Simulation summary

harmonic transition-state theory on r2SCAN+rVV10//rev-vdW-DF2 predicts that the reaction Ru(CH2CHCHCH2)* + O* → Ru* + CH2CHCHCH2O* on Ru(10-11) (remark: the same calculation in rev-vdW-DF2 missed its lab check on barriers; only an estimate, as no saddle converged) has a log10 of the forward rate constant in s⁻¹ at 200 °C, per site at unit coverages of -8.2, a log10 of the forward rate constant in s⁻¹ at 300 °C, per site at unit coverages of -4.5, a log10 of the forward rate constant in s⁻¹ at 400 °C, per site at unit coverages of -1.9 and a log10 of the reverse rate constant in s⁻¹ at 300 °C, per site at unit coverages of 2.6.

harmonic transition-state theory on optB88-vdW//rev-vdW-DF2 predicts that the reaction CH2N* → CH2* + N* on Si-terminated ZrSi2(021) (axes c < a < b) (remark: the same calculation in rev-vdW-DF2 missed its lab check on barriers) has a log10(kf/s⁻¹) at 200 °C of 5.2, a log10(kf/s⁻¹) at 300 °C of 6.6, a log10(kf/s⁻¹) at 400 °C of 7.6 and a log10 of the reverse rate constant in s⁻¹ at 300 °C, per site at unit coverages of 0.7.

harmonic transition-state theory on RPBE//rev-vdW-DF2 predicts that *MoOF → *MoF + *O over Mo(110) has a log10(kf/s⁻¹) at 200 °C of 6.7, a log10(kf/s⁻¹) at 300 °C of 7.7, a log10(kf/s⁻¹) at 400 °C of 8.5 and a log10 of the reverse rate constant in s⁻¹ at 300 °C, per site at unit coverages of 5.6.

harmonic transition-state theory on rev-vdW-DF2 gives the reaction BHOC(CF3)(CHC(CF3)(O))* → BOC(CF3)(CHC(CF3)(O))* + H* on Ir(211) (remark: this method missed its lab check on barriers) a log10(kf/s⁻¹) at 200 °C of 8.2, a log10(kf/s⁻¹) at 300 °C of 9.1, a log10(kf/s⁻¹) at 400 °C of 9.8 and a log10 of the reverse rate constant in s⁻¹ at 300 °C, per site at unit coverages of -1.4.

harmonic transition-state theory on RPBE//rev-vdW-DF2 predicts that *CH3N → *CH2N + *H over Ni(111) has a log10(kf/s⁻¹) at 200 °C of 3.0, a log10(kf/s⁻¹) at 300 °C of 4.7, a log10(kf/s⁻¹) at 400 °C of 5.9 and a log10 of the reverse rate constant in s⁻¹ at 300 °C, per site at unit coverages of 6.8.

harmonic transition-state theory on r2SCAN+rVV10//rev-vdW-DF2 predicts that the reaction WH2(Cp)* → WH(Cp)* + H* on W(110) (remark: the same calculation in rev-vdW-DF2 missed its lab check on barriers) has a log10(kf/s⁻¹) at 200 °C of 11.2, a log10(kf/s⁻¹) at 300 °C of 11.5, a log10(kf/s⁻¹) at 400 °C of 11.8 and a log10 of the reverse rate constant in s⁻¹ at 300 °C, per site at unit coverages of 9.4.

harmonic transition-state theory on rev-vdW-DF2 predicts that the dissociation step *AlH(CH3)Cl → *AlHCl + *CH3 on the (110) facet of RhAl terminated by both Al and Rh (remark: this method missed its lab check on barriers) has a log10(kf/s⁻¹) at 200 °C of 5.7, a log10(kf/s⁻¹) at 300 °C of 6.9, a log10(kf/s⁻¹) at 400 °C of 7.7 and a base-10 logarithm of the reactive sticking coefficient at 300 °C of 0.0.

harmonic transition-state theory on rev-vdW-DF2 predicts that the reaction iPr-dad* → 2 CH3CH(CH3)NCH* on Al/Ni-terminated NiAl(110) (iPr-dad: 1,4-diisopropyl-1,4-diazabutadiene) (remark: this method missed its lab check on barriers) has a log10(kf/s⁻¹) at 200 °C of 4.7, a log10(kf/s⁻¹) at 300 °C of 6.1, a log10(kf/s⁻¹) at 400 °C of 7.1, a log10 of the reverse rate constant in s⁻¹ at 300 °C, per site at unit coverages of 5.7 and a base-10 logarithm of the reactive sticking coefficient at 300 °C of 0.0.

harmonic transition-state theory on r2SCAN+rVV10//rev-vdW-DF2 predicts that the reaction AlCpCl* → AlCl* + (Cp)* on Al-terminated Al3Ti(110) (remark: the same calculation in rev-vdW-DF2 missed its lab check on barriers) has a log10(kf/s⁻¹) at 200 °C of 6.5, a log10(kf/s⁻¹) at 300 °C of 7.6, a log10(kf/s⁻¹) at 400 °C of 8.4 and a log10 of the reverse rate constant in s⁻¹ at 300 °C, per site at unit coverages of 10.6.

harmonic transition-state theory on rev-vdW-DF2 gives AlH(CH3)2Cl* + CoCl* → Al(CH3)2Cl* + CoHCl* on CoAl(110) (Al/Co termination) (remark: this method missed its lab check on barriers; the program warned about an electronic state; the path may rise further; only an estimate, as no saddle converged) a log10 of the forward rate constant in s⁻¹ at 200 °C, per site at unit coverages of 3.8, a log10 of the forward rate constant in s⁻¹ at 300 °C, per site at unit coverages of 5.1, a log10 of the forward rate constant in s⁻¹ at 400 °C, per site at unit coverages of 6.0 and a log10 of the reverse rate constant in s⁻¹ at 300 °C, per site at unit coverages of 4.6.

harmonic transition-state theory on r2SCAN+rVV10//rev-vdW-DF2 gives the reaction CH2CCHC* → CH2CCC* + H* on Ni/Si-terminated NiSi(111) (remark: the same calculation in rev-vdW-DF2 missed its lab check on barriers) a log10(kf/s⁻¹) at 200 °C of -0.8, a log10(kf/s⁻¹) at 300 °C of 1.7, a log10(kf/s⁻¹) at 400 °C of 3.4 and a log10 of the reverse rate constant in s⁻¹ at 300 °C, per site at unit coverages of -2.4.

harmonic transition-state theory on optB88-vdW//rev-vdW-DF2 gives the elementary step Mo(NH2)I2* → MoI2* + NH2* on the Mo/N termination of β-Mo2N(001) (remark: the same calculation in rev-vdW-DF2 missed its lab check on barriers; the program warned about an electronic state; the barrier may be far too high, as the path may not begin at the reactant's lowest pose) a log10(kf/s⁻¹) at 200 °C of 4.3, a log10(kf/s⁻¹) at 300 °C of 5.9, a log10(kf/s⁻¹) at 400 °C of 7.0 and a log10 of the reverse rate constant in s⁻¹ at 300 °C, per site at unit coverages of 9.0.

harmonic transition-state theory on r2SCAN+rVV10//rev-vdW-DF2 gives the reaction TiBr4* + Al* → TiBr3* + AlBr* on Al-terminated γ-TiAl(110) (remark: the same calculation in rev-vdW-DF2 missed its lab check on barriers; the slab's lower magnetic state isn't used) a log10 of the forward rate constant in s⁻¹ at 200 °C, per site at unit coverages of 11.4, a log10 of the forward rate constant in s⁻¹ at 300 °C, per site at unit coverages of 11.6 and a log10 of the forward rate constant in s⁻¹ at 400 °C, per site at unit coverages of 11.7.

harmonic transition-state theory on rev-vdW-DF2 gives the elementary step *SiI + *H → *HI + *Si on the Si-terminated (011) surface of IrSi (b < a < c setting) (remark: this method missed its lab check on barriers; an adsorbate has partly split; no saddle, and the path may rise further) a log10 of the forward rate constant in s⁻¹ at 200 °C, per site at unit coverages of 1.0, a log10 of the forward rate constant in s⁻¹ at 300 °C, per site at unit coverages of 3.1 and a log10 of the forward rate constant in s⁻¹ at 400 °C, per site at unit coverages of 4.6.

harmonic transition-state theory on optB88-vdW//rev-vdW-DF2 gives the reaction cyclo[CH2CH2CH2CH2CH]* → cyclo[CH2CH2CH2CHCH]* + H* on Ni-terminated δ-Ni2Si(100) (axes b < a < c) (remark: the same calculation in rev-vdW-DF2 missed its lab check on barriers) a log10(kf/s⁻¹) at 200 °C of 12.8, a log10(kf/s⁻¹) at 300 °C of 12.9, a log10(kf/s⁻¹) at 400 °C of 12.9 and a log10 of the reverse rate constant in s⁻¹ at 300 °C, per site at unit coverages of 8.8.

harmonic transition-state theory on RPBE//rev-vdW-DF2 gives the reaction MoBr2* → MoBr* + Br* on Si-terminated tetragonal MoSi2(112) precovered with 12.1 O per nm² (1.24 nm² cell) (remark: the surface itself rearranges; a bond is so stretched that an adsorbate may be little more than its pieces; the layer has a lower arrangement that the search missed; the saddle has no imaginary mode on a rigid slab; may include a further rebuilding of the surface) a log10(kf/s⁻¹) at 200 °C of 2.9, a log10(kf/s⁻¹) at 300 °C of 4.6 and a log10(kf/s⁻¹) at 400 °C of 5.7.

harmonic transition-state theory on rev-vdW-DF2 predicts that BC* dissociation into B* and C* on Rh(111) (remark: this method missed its lab check on barriers) has a log10(kf/s⁻¹) at 200 °C of 4.3, a log10(kf/s⁻¹) at 300 °C of 5.8, a log10(kf/s⁻¹) at 400 °C of 6.9 and a log10 of the reverse rate constant in s⁻¹ at 300 °C, per site at unit coverages of 3.3.

harmonic transition-state theory on r2SCAN+rVV10//rev-vdW-DF2 predicts that the reaction Sc(Cp)* → Sc* + (Cp)* on Al/Sc-terminated Al3Sc(111) (remark: the same calculation in rev-vdW-DF2 missed its lab check on barriers; a much lower path may exist; DFT didn't follow the whole path) has a log10(kf/s⁻¹) at 200 °C of -11.0, a log10(kf/s⁻¹) at 300 °C of -6.8, a log10(kf/s⁻¹) at 400 °C of -3.9 and a log10 of the reverse rate constant in s⁻¹ at 300 °C, per site at unit coverages of 5.9.

harmonic transition-state theory on rev-vdW-DF2 predicts that the reaction CH3CH(CH3)O* → CH3C(CH3)O* + H* on Cu(111) (remark: this method missed its lab check on barriers) has a log10(kf/s⁻¹) at 200 °C of 3.2, a log10(kf/s⁻¹) at 300 °C of 5.1, a log10(kf/s⁻¹) at 400 °C of 6.3 and a log10 of the reverse rate constant in s⁻¹ at 300 °C, per site at unit coverages of 7.1.

harmonic transition-state theory on optB88-vdW//rev-vdW-DF2 predicts that the reaction CCC* → C2* + C* on Al-terminated θ-CuAl2(001) (remark: the same calculation in rev-vdW-DF2 missed its lab check on barriers; the surface itself rearranges; a much lower path may exist) has a log10(kf/s⁻¹) at 200 °C of -1.4, a log10(kf/s⁻¹) at 300 °C of 1.2, a log10(kf/s⁻¹) at 400 °C of 3.0 and a log10 of the reverse rate constant in s⁻¹ at 300 °C, per site at unit coverages of 1.6.

harmonic transition-state theory on RPBE//rev-vdW-DF2 gives Al(CH3)Br2* → AlBr2* + CH3* on Al-terminated Al3Ta(110) (remark: no saddle, and the path may rise further) a log10(kf/s⁻¹) at 200 °C of 7.6, a log10(kf/s⁻¹) at 300 °C of 8.4, a log10(kf/s⁻¹) at 400 °C of 9.0, a log10 of the reverse rate constant in s⁻¹ at 300 °C, per site at unit coverages of 11.7 and a base-10 logarithm of the reactive sticking coefficient at 300 °C of 0.0.

harmonic transition-state theory on rev-vdW-DF2 gives the reaction CH2CH* → CH2* + CH* on Pt(111) (remark: this method missed its lab check on barriers) a log10(kf/s⁻¹) at 200 °C of -2.3, a log10(kf/s⁻¹) at 300 °C of 0.5, a log10(kf/s⁻¹) at 400 °C of 2.4 and a log10 of the reverse rate constant in s⁻¹ at 300 °C, per site at unit coverages of -0.5.

harmonic transition-state theory on RPBE//rev-vdW-DF2 predicts that cyclo[CCCH2CH2CHCHCHCH2]* + * → cyclo[CCCH2CHCHCHCHCH2]* + H* on IrAl(110) (Al/Ir-terminated) has a log10(kf/s⁻¹) at 200 °C of 6.1, a log10(kf/s⁻¹) at 300 °C of 7.4, a log10(kf/s⁻¹) at 400 °C of 8.3 and a log10 of the reverse rate constant in s⁻¹ at 300 °C, per site at unit coverages of 2.3.

harmonic transition-state theory on RPBE//rev-vdW-DF2 gives the reaction SiCl2SiCl3* → SiCl3* + SiCl2* on Si-terminated NbSi2(10-12) (remark: the saddle has no imaginary mode on a rigid slab) a log10(kf/s⁻¹) at 200 °C of 4.6, a log10(kf/s⁻¹) at 300 °C of 5.9, a log10(kf/s⁻¹) at 400 °C of 6.9 and a log10 of the reverse rate constant in s⁻¹ at 300 °C, per site at unit coverages of 3.4.